Computed values

* Zr₄ScN in C2/c, No. 15: r²SCAN mass per unit volume 5.76 g/cm³, E_hull (compound itself excluded from the hull) 63 meV/atom, E_coh 5.92 eV/atom, DOS at E_F 0.95 per eV per atom
* Ta₅N₆ in P6₃/mcm, No. 193: r²SCAN (remark: +0.65 eV on another face) r2SCAN adsorption energy of H relative to that of N 0.22 eV
* AlGaS₃ in P3̄m1, No. 164: r2SCAN+rVV10 ΔE_f -1.02 eV/atom
* Mo₆Sc₂CuBiO₂₄ in P2₁, No. 4: r²SCAN ΔE_f -2.19 eV/atom
* MgDyCsSe₃ in Cmcm, No. 63, (010)-oriented surface: r2SCAN+rVV10 E_surf 0.37 J m-2
* WAlCsSi₂N₅ in P3, No. 143: r2SCAN+rVV10 mass per unit volume 4.32 g/cm³, E_hull (compound itself excluded from the hull) 61 meV/atom, E_coh 5.75 eV/atom, DOS at E_F 0.24 per eV per atom
* In4SbAsP2 in Pc: r2SCAN+rVV10 atomic volume 28.2 Å³ per atom
* ZnNi2O3(O2) in C2/m: r²SCAN mass per unit volume 5.14 g/cm³, E_hull (compound itself excluded from the hull) 140 meV/atom, E_coh 4.10 eV/atom, DOS at E_F 0.12 per eV per atom
* AlBa₃O₃NHF in Pnma, No. 62: r2SCAN+rVV10 calculated energy gap 3.80 eV
* SnTe3 in P4/nmm, (111) surface: r²SCAN E_surf 0.17 J m-2
* Sn₃Ge₁₉Si₄ in R3, No. 146: the study of doping limits (r2SCAN+rVV10, against HSE06's band edges) n-type dopability limit below the conduction-band minimum (CBM) -0.24 eV, p-type dopability limit above the valence band edge -1.38 eV
* AgLiSiS₃ in P2₁/c, No. 14, phosphorus on the sulfur site (P(S)): the study of a defect (r2SCAN+rVV10, along one configuration coordinate) defect Huang-Rhys factor S 6.8
* TcCuO₄ in R3̄, No. 148: r2SCAN+U+rVV10 mass per unit volume 3.86 g/cm³, E_hull (compound itself excluded from the hull) 51 meV/atom
* LuGeSe₃ in P2₁/c, No. 14: HSE06+D3 net magnetic moment μ 0.00 Bohr magnetons per atom
* HfAg₂O₃ in P6₃/mcm, No. 193: HSE06 calculated direct band gap 2.69 eV, calculated band gap including spin-orbit coupling 2.61 eV
* TcTa₃ThY₁₁O₂₈ in P2, No. 3: r²SCAN mass per unit volume 6.53 g/cm³, E_hull (compound itself excluded from the hull) 10 meV/atom